Simulation summary

Formula  Symmetry  Case  Functional  Theoretical mismatch between the G0W0 gap and 0.8 eV [eV]
GST  R-3m  start: r²SCAN  derived from G0W0 from r²SCAN  0.09